DFT results

Calculations on Rh substituting for Co in Co2FeSi (space group Fm-3m) (1 in 16) with OFR2 yield an electronic density of states near the Fermi level (within about 0.4 eV) of 0.877 states/eV per atom, a spin polarisation in the vicinity of the Fermi level of -63.18 %, a net spin magnetic moment per cell of 44.41 Bohr magnetons and a highest spin magnetic moment among all atomic sites of 2.865 Bohr magnetons.
Calculations on rhombohedral Ti7Al6 intermetallic (space group R-3m) with rev-vdW-DF2 yield an electronic density of states near the Fermi level (within about 0.4 eV) of 0.848 states/eV per atom.
Calculations on monoclinic Nb5GaSb2 (niobium gallium antimonide) (space group C2/c) with r²SCAN yield an electronic density of states near the Fermi level (within about 0.4 eV) of 0.536 states/eV per atom.
With LDA, we obtain for substitutional W on the Ta site in trigonal TaNbMoP3 (tantalum niobium molybdenum phosphide) (space group P3m1) (sublattice concentration 1/4) an electronic density of states near the Fermi level (within about 0.4 eV) of 0.382 states/eV per atom.
Calculations on Ba5In2Sn (space group Fmmm) with r²SCAN yield an electronic density of states near the Fermi level (within about 0.4 eV) of 0.953 states/eV per atom.
Calculations on substitutional Nb on the Mo site (site 2 of 4) in tetragonal TiMo7 intermetallic (space group P4/mmm) (sublattice concentration 1/28) with GGA-PBEsol yield an electronic density of states near the Fermi level (within about 0.4 eV) of 0.576 states/eV per atom.
With GGA-PBEsol, we obtain for substitutional Cu on the Pd site in orthorhombic Ca5Pd2Ge (calcium palladium germanide) (space group Fmmm) (sublattice concentration 1/8) an electronic density of states near the Fermi level (within about 0.4 eV) of 0.551 states/eV per atom.
Calculations on Nb2Pd9Zn (space group P4/mmm) with GGA-PBEsol (remark: doubtful: the average over energy may be far from the value at the Fermi level itself, and can even change the other way) yield an electronic density of states near the Fermi level (within about 0.4 eV) of 0.567 states/eV per atom.
With TM, we obtain for Ag2V3S6Se (space group P31m) an electronic density of states near the Fermi level (within about 0.4 eV) of 0.475 states/eV per atom.
With HSE, we obtain for a neutral interstitial C atom in hexagonal Mg14NiSn intermetallic (space group P-6m2) (32-atom simulation cell) (remark: doubtful: the cells may differ in a second way, such as a distortion that only some of them made, so their differences needn't come from the stated change) an electronic density of states near the Fermi level (within about 0.4 eV) of 0.303 states/eV per atom.
Calculations on substitutional Rh on the Zr site in AlB2-type ZrB2 (space group P6/mmm) (sublattice concentration 1/8) with HISS yield an electronic density of states near the Fermi level (within about 0.4 eV) of 0.174 states/eV per atom.
Calculations on In substituting for Cu (site 1 of 2) in Sr2Cu3O5 (space group Cmmm) (1 in 12) with GAM yield an electronic density of states near the Fermi level (within about 0.4 eV) of 0.222 states/eV per atom.
With revTPSS, we obtain for monoclinic IrAlO4 (iridium aluminum oxide) (space group P21/c) an electronic density of states near the Fermi level (within about 0.4 eV) of 0.356 states/eV per atom.
With vdW-DF-cx, we obtain for substitutional Sn on the Al site (next to 6 Al and 6 Cu) in rhombohedral Cu3Al4 intermetallic (space group R-3m) (Sn doping level: 2.78%) an electronic density of states near the Fermi level (within about 0.4 eV) of 0.326 states/eV per atom.
With r²SCAN, we obtain for a neutral vacant Mo site (next to 8 Mo) in cubic ordered W0.375Mo0.625 (space group Im-3m) (32-atom simulation cell) an electronic density of states near the Fermi level (within about 0.4 eV) of 0.529 states/eV per atom.
Calculations on a neutral Au-on-Bi antisite in Mg6AuBi2 (space group P-62m) (27-atom cell) with LDA yield an electronic density of states near the Fermi level (within about 0.4 eV) of 0.326 states/eV per atom.
With GGA-PBEsol, we obtain for substitutional vanadium on the Ti site (next to 2 As, 3 Ga and 10 Ti) in hexagonal Ti10Ga3As3 (titanium gallium arsenide) (space group P-62m) (sublattice concentration 1/20) an electronic density of states near the Fermi level (within about 0.4 eV) of 0.779 states/eV per atom, a spin polarisation in the vicinity of the Fermi level of 1.51 % and a highest spin magnetic moment among all atomic sites of 0.477 Bohr magnetons.
Calculations on substitutional Pb on the Al site in tetragonal MnAl intermetallic (space group P4/mmm) (sublattice concentration 1/16) with BEEF-vdW yield an electronic density of states near the Fermi level (within about 0.4 eV) of 0.576 states/eV per atom, a spin polarisation in the vicinity of the Fermi level of -41.48 %, a net spin magnetic moment per cell of 36.9 Bohr magnetons and a highest spin magnetic moment among all atomic sites of 2.354 Bohr magnetons.
With r2SCAN+rVV10, we obtain for hexagonal ScCu3Ga2 intermetallic (space group P63/mmc) an electronic density of states near the Fermi level (within about 0.4 eV) of 0.346 states/eV per atom.
With r²SCAN, we obtain for hexagonal HfCo2Ga intermetallic (space group P63/mmc) (remark: doubtful: the cells may be in different spin or electronic states, so their differences needn't come from the stated change) an electronic density of states near the Fermi level (within about 0.4 eV) of 1.121 states/eV per atom.
Calculations on cubic NiRh3Al8 intermetallic (space group Pm-3m) with vdW-DF-cx yield an electronic density of states near the Fermi level (within about 0.4 eV) of 0.452 states/eV per atom.
Calculations on monoclinic La3Ni4Ga2 intermetallic (space group C2/m) with GGA-PBEsol yield an electronic density of states near the Fermi level (within about 0.4 eV) of 0.784 states/eV per atom.
With r²SCAN, we obtain for Li substituting for Ga in LaScGa2 (space group P4/mmm) (12.5% Li) an electronic density of states near the Fermi level (within about 0.4 eV) of 0.580 states/eV per atom.
With GGA-PBEsol, we obtain for orthorhombic ErPdGa intermetallic (space group Pnma) an electronic density of states near the Fermi level (within about 0.4 eV) of 1.979 states/eV per atom, a spin polarisation in the vicinity of the Fermi level of -74.82 % and a highest spin magnetic moment among all atomic sites of 2.532 Bohr magnetons.